VSeS (space group Pm, no. 6), AFM, alternating (010) planes by r2SCAN+D3(BJ) -> calculated VBM–CBM gap 0.00 eV
ZrNiGe4 (space group P4/mmm, no. 123) by hybrid DFT (HSE06) -> calculated VBM–CBM gap 0.00 eV